With GGA-PBEsol, we obtain for a (110) thin film of MgTi2Mo (about 9 Å thick (on the ordered crystal's own axes), with Ca for the outermost Mg) an E_vac − EF of 3.45 eV.
Calculations on monoclinic TiMoW4PtAl in No. 6 with r2SCAN meta-GGA yield a density ρ of 14.73 g/cm^3, an average nearest-neighbour interatomic distance of 2.540 Å, a unit cell dimension a of 4.968 Å, a lattice parameter b of 5.028 Å, a unit-cell parameter c of 4.971 Å and a β angle of the conventional unit cell of 90.10 °.
Calculations on a neutral Si vacancy (site 5 of 8) in GeSi11 in Fmm2 (36-atom cell) with GGA-PBEsol (remark: doubtful: the moment doesn't fit the electron count, so bands are partly filled on this k-mesh) yield a total spin moment per cell of 0.812 μB and a largest atomic spin magnetic moment of 0.116 μB.
With MACE-MPA-0 (machine-learned potential), we obtain for SrMg4O5 in C2/m a volume of 11.6 Å3/atom.
With r²SCAN+D3(BJ), we obtain for monoclinic Ta2ZnCl6 in No. 12 a formation energy from the elements of -1.20 eV/atom.
With DFT-LDA, we obtain for a neutral Cu_In center in trigonal CaCuIn in No. 157 (27-atom cell) a DOS within ~0.4 eV of EF of 0.558 states/eV per atom.
Calculations on the (110) surface of Rh8Ni in I4/mmm (22.5 Å film) with GGA-PBEsol yield a surface energy σ of 2.79 J m-2.
With MS-B86bl, we obtain for a neutral H_i center in tetragonal BeZnTe2 in No. 115 (32-atom cell, from the pure elements) (remark: doubtful: it includes the strain energy of another functional's geometry) a formation energy of 1.90 eV.
Calculations on a (110) thin film of LaCoPdP2 (about 8 Å thick ({100} on the underlying tetragonal axes), with Fe for the outermost Co) with PBEsol+DMFT yield a computed bandgap of 0.00 eV.
Calculations on monoclinic Cs2RbInI4 in No. 10 with HISS yield a computed largest gap near EF of 3.842 eV and a computed HOMO-LUMO gap of 3.842 eV.
Calculations on a (101)-oriented tetragonal Hf4CoAg surface in No. 123 (9.1 Å film) with GGA-PBEsol yield a DOS within ~0.2 eV of EF of 0.944 states/eV per atom and an electron spin polarization in an energy window around EF of -0.18 %.
With GGA-PBEsol, we obtain for a (010) thin film of Ni5Si (about 11 Å thick, with Pt for the outermost Ni) an average nearest-neighbour interatomic distance of 2.390 Å, a thickness between the outermost atoms of 10.34 Å and a nearest-neighbour separation between a substitutional atom and the host film of 2.422 Å.